RPBE run on bcc Fe, Cd substitutional (Cd_Fe) finished: solute local moment = 0.0 μB, total magnetization change on defect formation = -1.1 μB